| formula | system | functional | remark | C_Q(¹⁷O) [MHz] | quadrupolar asymmetry |
|---|---|---|---|---|---|
| a-InGaZnO4 (cooling rate 3 K/ps) | O atom (bonded to 1 In, 1 Ga and 2 Zn at 1.83 to 2.12 Å), defect-free quenched configuration #1 | r2SCAN meta-GGA | such values missed their lab check; a learned potential made the glass | -2.98 | 0.62 |